We ran r²SCAN on Li2AgPbF8 (Cmmm) and found that its Ag-projected spin moment magnitude from a calculation with spin-orbit coupling is 0.54 Bohr magnetons.

When Rb3Cu2HgCl9 (P-3m1) is calculated with r2SCAN+rVV10, the Cu-projected spin moment magnitude from a calculation with spin-orbit coupling is 0.40 Bohr magnetons.

We ran r2SCAN+rVV10 on CsYPuBr6 (P-31c) and found that its Pu-projected spin moment magnitude from a calculation with spin-orbit coupling is 5.26 Bohr magnetons and its total spin magnetic moment with spin-orbit coupling is 5.85 μB per formula unit.

When URhSi (uranium rhodium silicide) (Pnma) is calculated with r²SCAN, the U-projected spin moment magnitude from a calculation with spin-orbit coupling is 2.05 Bohr magnetons.

We ran r²SCAN on Ni7Pt2Cu (P-1) and found that its Pt-projected spin moment magnitude from a calculation with spin-orbit coupling is 0.27 Bohr magnetons and its total spin magnetic moment with spin-orbit coupling is 5.74 μB per formula unit.

When CuCoMnTe3 (copper cobalt manganese telluride) (P2_1/m) is calculated with r2SCAN+rVV10, the Co-projected spin moment magnitude from a calculation with spin-orbit coupling is 1.87 Bohr magnetons, the Mn-projected spin moment magnitude from a calculation with spin-orbit coupling is 3.91 Bohr magnetons and the total spin magnetic moment with spin-orbit coupling is 1.71 μB per formula unit.

We ran r²SCAN on intermetallic Hf2RhPt9 (P4/mmm) and found that its Rh-projected spin moment magnitude from a calculation with spin-orbit coupling is 1.01 Bohr magnetons.

We ran r2SCAN+U on CePuI4 (cerium plutonium iodide) (Imma) and found that its Ce-projected spin moment magnitude from a calculation with spin-orbit coupling is 1.48 Bohr magnetons, its Pu-projected spin moment magnitude from a calculation with spin-orbit coupling is 5.45 Bohr magnetons and its total spin magnetic moment with spin-orbit coupling is 7.87 μB per formula unit.